Formula  Symmetry  Case  Functional  Remark  Result
wurtzite ZnO  #186  B_O  r²SCAN with HSE06 band edges  a further charge may be stable  highest stable charge 5 e
a Ga vacancy near the interface of Al2O3 on As-terminated In0.5Ga0.5As(001)  -  2.4 Å into the In0.5Ga0.5As from interface 1, the upper As-terminated (001) face of In0.5Ga0.5As against Al2O3, at a site bonded to 4 As  HSE06  one site in one model; one charge is only metastable; includes a wider rearrangement of the stack; not converged with the cell's size; this method missed its lab check  transition level above valence band of In0.5Ga0.5As (-1/-3) 0.77 eV; transition level below conduction band of In0.5Ga0.5As (-1/-3) -0.25 eV; transition level above valence band of amorphous Al2O3 (-1/-3) 4.84 eV; transition level below conduction band of amorphous Al2O3 (-1/-3) 0.60 eV
Hf substituting for Al near the a-HfO2/a-Al2O3 interface  -  d = 5.1 Å from interface 1 into a-Al2O3, local coordination 5 × O  HSE06  one site in one model  net spin moment (charge state +1) 0.00 μB; length of the Hf atom's shortest bond, to O (charge state +1) 1.912 Å; intrinsic atomic orbital (IAO) charge of the Hf atom (charge state +1) 1.66 e
acidic Si-O hydrolysis of SiF3-OHf(OH)3 (Hf silicate cluster) with H3O⁺(aq)  -  1 M etchant, 3 more waters treated explicitly, associative channel  ωB97M-V/SMD//B3LYP-D4  this method missed its lab check; includes the metal's uptake of water; the metal may hold too few waters; forms with a further bridge, which can be much lower, were left out  electronic energy of the product complex relative to the separated reactants -131.4 kJ/mol
monoclinic Ga2O3  -  N_O–Ge_Ga center, energetically preferred configuration in each charge state  r²SCAN  not checked against measurements  relaxation volume (charge 0) 1.1 Å³; slope of the formation energy with tensile biaxial strain in the (001) plane (charge 0) -27 meV/%; slope of the formation energy with tensile strain under uniaxial stress along [100] (charge 0) -25 meV/%
TiO2  #141  cleavage on the (001) plane, anatase polymorph, O/O terminations, fracture plane between atomic planes 1.58 Å apart  r²SCAN  -  rigid separation energy (at a rigid opening of 1.05 Å) 1.964 J/m²; rigid separation energy (at a rigid opening of 1.4 Å) 2.280 J/m²; rigid separation energy (at a rigid opening of 1.9 Å) 2.509 J/m²; rigid separation energy (at a rigid opening of 2.6 Å) 2.634 J/m²; rigid separation energy (at a rigid opening of 3.6 Å) 2.680 J/m²; rigid separation energy (rigidly separated, far apart) 2.686 J/m²
cubic BAs  F-43m  Bi on B's site, charge +2, atom: Bi with 4 As at 2.51 Å, part of the defect  PBEsol ΔSCF on r²SCAN geometries  such values missed their lab check, which had only other elements; one k-point can split like atoms by about 0.3 eV; the frozen core may make Bi's shifts too large; less sure, as charge may have moved towards the hole  core-level Bi 4f binding-energy shift (relative to Bi on B's site at charge 0) 1.77 eV
amorphous In-Ga-O with In:Ga = 1:2  -  O atom (bonded to 2 In and 1 Ga; 3.50 Å from the defect) at an O vacancy holding one H (charge -1; as H on metal; the missing O was bonded to 2 In and 1 Ga; nearest metals In at 1.6 Å, Ga at 1.8 Å, In at 2.5 Å, Ga at 3.1 Å and Ga at 3.3 Å)  r²SCAN  such values missed their lab check; a learned potential made the glass; metals trap two of the electrons, and in HSE06 such forms are almost never as stable as charge +1  quadrupole coupling C_Q of ¹⁷O 5.34 MHz; field-gradient asymmetry η 0.27
cleavage of the Si–O bond by H2O2 (O–O bond retained) in water for the SiF3-OSiH3 cluster model of SiO2  -  1 M etchant, 3 more waters treated explicitly, associative channel  r²SCAN-D4/SMD//B3LYP-D4  this method missed its lab check  Gibbs energy barrier at 25 °C (largest rise from the reactants or any minimum reached first) 50.2 kJ/mol; log10 of the Eyring rate per bond in s⁻¹ (25 °C, 1 mol/L of etchant) 4.0
reaction H2O* + I* → HI* + OH* on the W(110) surface  -  -  non-spin-polarized r²SCAN+rVV10//rev-vdW-DF2  the same calculation in rev-vdW-DF2 missed its lab check; these minima needn't be the lowest  forward barrier from the local minimum just before the transition state 1.067 eV; reverse barrier from the local minimum just after the transition state 0.018 eV
Ge monovacancy near the interface between SiO2 and Ge(001)  -  0.8 Å into the Ge from interface 1, at a site bonded to 2 Ge + 2 O  HSE06  one site in one model  net spin moment (charge state -2) 0.00 μB; shortest distance across the vacancy, O-Ge (charge state -2) 1.80 Å
V  #229  F trapped at a vacancy, equilibrium vacancies, 1 bar F2, compound formation excluded  r²SCAN+rVV10 on rescaled r²SCAN geometries  not checked against measurements; run without spin, though r2SCAN would give the crystal moments; beyond the dilute limit, so only a formal value  log10 of the solubility in F atoms per host atom (100 °C) 12.5; log10 of the solubility in F atoms per host atom (400 °C) 5.3; log10 of the solubility in F atoms per host atom (800 °C) 2.1